{"compound": "C₆H₈N₂O₂S", "space_group": "P-1", "method": "r2SCAN+rVV10", "electrons per atom (filled shells, N 2p)": 3.3, "band centre from the valence band top (filled shells, N 2p) [eV]": -6.02, "electrons per atom (filled shells, S 3p)": 4.0, "band centre from the valence band top (filled shells, S 3p) [eV]": -3.17}